Simulation summary

formula; symmetry; system; method; result
Cd2Zn2Te3Se; C2; -; AMSET without the carriers' screening of phonons (r2SCAN's bands fitted to HSE06's, with spin-orbit coupling); "Seebeck coefficient with 10¹⁹ electrons per cm³ at 900 K by AMSET -183 μV/K; rate at which polar phonons scatter electrons in the pure crystal at 900 K 95.1 per ps; share of polar phonons in the pure crystal's scattering of electrons at 900 K 94 %"
ordered MgSe0.2S0.8; R-3m; temperature: 900, bands: hse06, carriers: electrons, doping: 19; AMSET without the carriers' screening of phonons (r2SCAN's bands fitted to HSE06's, with spin-orbit coupling); "Seebeck coefficient with 10¹⁹ electrons per cm³ at 900 K by AMSET -385 μV/K; peak power factor with electrons at 900 K by AMSET 8.4 μW/(cm K²); peak power factor with electrons at 900 K by AMSET along the best axis 9.3 μW/(cm K²); ratio of the best axis's peak power factor with electrons at 900 K by AMSET to the worst axis's at that doping 1.5; peak figure of merit with electrons at 900 K for an assumed lattice 0.52"
PbZrO4; P2/c; temperature: 900, bands: hse06, carriers: electrons, doping: 19; AMSET without the carriers' screening of phonons (r2SCAN's bands fitted to HSE06's, with spin-orbit coupling); "Seebeck coefficient with 10¹⁹ electrons per cm³ at 900 K by AMSET -421 μV/K; peak power factor with electrons at 900 K by AMSET 5.6 μW/(cm K²); peak power factor with electrons at 900 K by AMSET along the best axis 7.8 μW/(cm K²); ratio of the best axis's peak power factor with electrons at 900 K by AMSET to the worst axis's at that doping 3.9; peak figure of merit with electrons at 900 K for an assumed lattice 0.37"
ordered Mg0.25Zn0.75Te; I-42m; -; AMSET without the carriers' screening of phonons (r2SCAN's bands fitted to HSE06's, with spin-orbit coupling); "Seebeck coefficient with 10¹⁹ electrons per cm³ at 900 K by AMSET -235 μV/K; rate at which polar phonons scatter electrons in the pure crystal at 900 K 93.8 per ps; share of polar phonons in the pure crystal's scattering of electrons at 900 K 92 %; conductivity with 10¹⁹ electrons per cm³ at 900 K by AMSET 110 S/cm"
Zn2PbSiAs4; I-4; -; AMSET without the carriers' screening of phonons (r2SCAN's bands fitted to HSE06's, with spin-orbit coupling); "Seebeck coefficient with 10¹⁹ electrons per cm³ at 900 K by AMSET -327 μV/K; rate at which polar phonons scatter electrons in the pure crystal at 900 K 29.4 per ps; share of polar phonons in the pure crystal's scattering of electrons at 900 K 84 %; conductivity with 10¹⁹ electrons per cm³ at 900 K by AMSET 279 S/cm"
CdAlSbTe; R3m; temperature: 900, carriers: electrons, doping: 19; AMSET, without screening, in r2SCAN with spin-orbit coupling; Seebeck coefficient with 10¹⁹ electrons per cm³ at 900 K by AMSET -442 μV/K
BaCaSn; Pnma; temperature: 900, bands: hse06, carriers: electrons, doping: 19; AMSET without the carriers' screening of phonons (r2SCAN's bands fitted to HSE06's, with spin-orbit coupling); "Seebeck coefficient with 10¹⁹ electrons per cm³ at 900 K by AMSET -299 μV/K; peak power factor with electrons at 900 K by AMSET 6.6 μW/(cm K²); peak power factor with electrons at 900 K by AMSET along the best axis 12.8 μW/(cm K²); ratio of the best axis's peak power factor with electrons at 900 K by AMSET to the worst axis's at that doping 3.8; peak figure of merit with electrons at 900 K for an assumed lattice 0.46"
AgBi2Se3Cl; C2/m; temperature: 900, bands: hse06, carriers: electrons, doping: 19; AMSET without the carriers' screening of phonons (r2SCAN's bands fitted to HSE06's, with spin-orbit coupling); "Seebeck coefficient with 10¹⁹ electrons per cm³ at 900 K by AMSET -229 μV/K; peak power factor with electrons at 900 K by AMSET 4.5 μW/(cm K²); peak power factor with electrons at 900 K by AMSET along the best axis 10.7 μW/(cm K²); ratio of the best axis's peak power factor with electrons at 900 K by AMSET to the worst axis's at that doping 9.5; peak figure of merit with electrons at 900 K for an assumed lattice 0.32"
Zn3BeTe4; P-43m; -; AMSET without the carriers' screening of phonons (r2SCAN's bands fitted to HSE06's, with spin-orbit coupling); "Seebeck coefficient with 10¹⁹ electrons per cm³ at 900 K by AMSET -479 μV/K; rate at which polar phonons scatter electrons in the pure crystal at 900 K 117.7 per ps"
MgBeSn2P4; I-4; -; AMSET without the carriers' screening of phonons (r2SCAN's bands fitted to HSE06's, with spin-orbit coupling); "Seebeck coefficient with 10¹⁹ electrons per cm³ at 900 K by AMSET -483 μV/K; rate at which polar phonons scatter electrons in the pure crystal at 900 K 79.7 per ps; share of polar phonons in the pure crystal's scattering of electrons at 900 K 87 %; conductivity with 10¹⁹ electrons per cm³ at 900 K by AMSET 49 S/cm"
Ag2ZnSiTe4; I-4; -; AMSET without the carriers' screening of phonons (r2SCAN's bands fitted to HSE06's, with spin-orbit coupling); "Seebeck coefficient with 10¹⁹ electrons per cm³ at 900 K by AMSET -376 μV/K; rate at which polar phonons scatter electrons in the pure crystal at 900 K 89.6 per ps"
Cd2BeTe3; Cc; -; AMSET without the carriers' screening of phonons (r2SCAN's bands fitted to HSE06's, with spin-orbit coupling); "Seebeck coefficient with 10¹⁹ electrons per cm³ at 900 K by AMSET -214 μV/K; rate at which polar phonons scatter electrons in the pure crystal at 900 K 81.5 per ps; share of polar phonons in the pure crystal's scattering of electrons at 900 K 93 %"
HgGaAlSe4; I-4; -; AMSET without the carriers' screening of phonons (r2SCAN's bands fitted to HSE06's, with spin-orbit coupling); "Seebeck coefficient with 10¹⁹ electrons per cm³ at 900 K by AMSET -236 μV/K; rate at which polar phonons scatter electrons in the pure crystal at 900 K 170.7 per ps; share of polar phonons in the pure crystal's scattering of electrons at 900 K 94 %"
ordered MgSe0.8S0.2; Cmc2_1; temperature: 900, bands: hse06, carriers: electrons, doping: 19; AMSET without the carriers' screening of phonons (r2SCAN's bands fitted to HSE06's, with spin-orbit coupling); "Seebeck coefficient with 10¹⁹ electrons per cm³ at 900 K by AMSET -251 μV/K; peak power factor with electrons at 900 K by AMSET 3.6 μW/(cm K²); peak power factor with electrons at 900 K by AMSET along the best axis 3.7 μW/(cm K²); ratio of the best axis's peak power factor with electrons at 900 K by AMSET to the worst axis's at that doping 1.0; peak figure of merit with electrons at 900 K for an assumed lattice 0.26"
La2ZnO4; P4_2/ncm; temperature: 900, bands: hse06, carriers: electrons, doping: 19; AMSET without the carriers' screening of phonons (r2SCAN's bands fitted to HSE06's, with spin-orbit coupling); "Seebeck coefficient with 10¹⁹ electrons per cm³ at 900 K by AMSET -386 μV/K; peak power factor with electrons at 900 K by AMSET 2.3 μW/(cm K²); peak power factor with electrons at 900 K by AMSET along the best axis 3.0 μW/(cm K²); ratio of the best axis's peak power factor with electrons at 900 K by AMSET to the worst axis's at that doping 3.5; peak figure of merit with electrons at 900 K for an assumed lattice 0.18"
CsCd4P3; P4/mmm; -; AMSET without the carriers' screening of phonons (r2SCAN's bands fitted to HSE06's, with spin-orbit coupling); "Seebeck coefficient with 10¹⁹ electrons per cm³ at 900 K by AMSET -385 μV/K; rate at which polar phonons scatter electrons in the pure crystal at 900 K 248.5 per ps; share of polar phonons in the pure crystal's scattering of electrons at 900 K 91 %; conductivity with 10¹⁹ electrons per cm³ at 900 K by AMSET 30 S/cm"
Cu2S; P4_32_12; -; AMSET without the carriers' screening of phonons (r2SCAN's bands fitted to HSE06's, with spin-orbit coupling); "Seebeck coefficient with 10¹⁹ electrons per cm³ at 900 K by AMSET -259 μV/K; rate at which polar phonons scatter electrons in the pure crystal at 900 K 47.8 per ps; share of polar phonons in the pure crystal's scattering of electrons at 900 K 90 %; conductivity with 10¹⁹ electrons per cm³ at 900 K by AMSET 165 S/cm"
MgHgSeS; P3m1; temperature: 900, bands: hse06, carriers: electrons, doping: 19; AMSET without the carriers' screening of phonons (r2SCAN's bands fitted to HSE06's, with spin-orbit coupling); "Seebeck coefficient with 10¹⁹ electrons per cm³ at 900 K by AMSET -208 μV/K; peak power factor with electrons at 900 K by AMSET 3.3 μW/(cm K²); peak power factor with electrons at 900 K by AMSET along the best axis 3.5 μW/(cm K²); ratio of the best axis's peak power factor with electrons at 900 K by AMSET to the worst axis's at that doping 1.2; peak figure of merit with electrons at 900 K for an assumed lattice 0.24"
GaS2; P-1; -; AMSET without the carriers' screening of phonons (r2SCAN's bands fitted to HSE06's, with spin-orbit coupling); "Seebeck coefficient with 10¹⁹ electrons per cm³ at 900 K by AMSET -496 μV/K; rate at which polar phonons scatter electrons in the pure crystal at 900 K 323.1 per ps; share of polar phonons in the pure crystal's scattering of electrons at 900 K 66 %; conductivity with 10¹⁹ electrons per cm³ at 900 K by AMSET 9 S/cm"
Li2HgSnTe4; I-42m; -; AMSET without the carriers' screening of phonons (r2SCAN's bands fitted to HSE06's, with spin-orbit coupling); "Seebeck coefficient with 10¹⁹ electrons per cm³ at 900 K by AMSET -323 μV/K; rate at which polar phonons scatter electrons in the pure crystal at 900 K 169.9 per ps; share of polar phonons in the pure crystal's scattering of electrons at 900 K 93 %"
ScVO2(SeO3)2; P2_1/c; temperature: 900, carriers: electrons, doping: 19; AMSET, without screening, in r2SCAN with spin-orbit coupling; Seebeck coefficient with 10¹⁹ electrons per cm³ at 900 K by AMSET -586 μV/K
MgB4; Pnma; temperature: 900, bands: hse06, carriers: electrons, doping: 19; AMSET without the carriers' screening of phonons (r2SCAN's bands fitted to HSE06's, with spin-orbit coupling); "Seebeck coefficient with 10¹⁹ electrons per cm³ at 900 K by AMSET -460 μV/K; peak power factor with electrons at 900 K by AMSET 33.2 μW/(cm K²); peak power factor with electrons at 900 K by AMSET along the best axis 73.0 μW/(cm K²); ratio of the best axis's peak power factor with electrons at 900 K by AMSET to the worst axis's at that doping 8.2; peak figure of merit with electrons at 900 K for an assumed lattice 1.48"
InGeTe3; P-31m; temperature: 900, carriers: electrons, doping: 19; AMSET, without screening, in r2SCAN with spin-orbit coupling; Seebeck coefficient with 10¹⁹ electrons per cm³ at 900 K by AMSET -430 μV/K
Zn2SnGeAs4; I-4; -; AMSET without the carriers' screening of phonons (r2SCAN's bands fitted to HSE06's, with spin-orbit coupling); "Seebeck coefficient with 10¹⁹ electrons per cm³ at 900 K by AMSET -169 μV/K; rate at which polar phonons scatter electrons in the pure crystal at 900 K 14.3 per ps; share of polar phonons in the pure crystal's scattering of electrons at 900 K 83 %; conductivity with 10¹⁹ electrons per cm³ at 900 K by AMSET 700 S/cm"